Simulation summary

r2SCAN+rVV10 run on fluorinated wurtzite ZnO(10-10) with 11.9 F per nm², surface Zn atom (bonded to 3 O and 2 F; 1.4 Å below the adsorbate-free surface's top heavy atom) beside intact adsorbed EtSH, surface coverage 0.75 nm⁻² (remark: the surface is metastable, as it has a lower form; a bond of the surface opens) finished: shortest Zn-O bond distance = 1.94 angstrom, longest Zn–O bond length = 2.27 angstrom, shortest Zn-F bond distance = 1.99 angstrom, longest Zn–F bond length = 2.06 angstrom